DFT results

[GGA-PBE] trigonal HfSi3C4 [P3m1], P = 3 GPa: lattice constant a = 3.194 Å, lattice constant c = 10.61 Å, density = 5.509 g/cm³, mean distance to the nearest neighbour = 1.920 Å, shortest distance from C to its first shell of neighbours = 1.853 Å, longest distance from C to its first shell of neighbours = 2.068 Å
[PBE+U] BiNi3F12 [Im-3m]: lattice constant a = 7.992 Å